First-principles data

Compound & Space group & Case & Method & Cu–O interatomic distance (3 closest O neighbours) [Å] & Harmonic copper–oxygen stretch constant for the 3 closest oxygen atoms [eV/Å²] & Interatomic distance r between Cu and its 4th–6th closest O atoms [Å] & Radial spring constant between copper and the 4th to 6th closest oxygen atoms [eV/Å²] \\
\hline
α-Ga2O3 & R-3c & Cu on Ga's site, neutral, 2 unpaired electrons & DFT-HSE06 & 1.96 & 5.1 & 2.03 & 3.2 \\